At the rev-vdW-DF2 level, TaF adsorbed on Al-terminated Al3Ta(110) precovered with 8.6 F per nm² (1.4 nm² cell) (remark: the surface itself rearranges; the layer rearranges into a higher form than its reference, and a lower one may exist) shows a shortest Ta–Al bond length between adsorbate and surface of 2.64 Å, a shortest bond from adsorbate Ta to surface Ta of 2.86 Å and a Ta–F bond length in the adsorbate of 1.88 Å.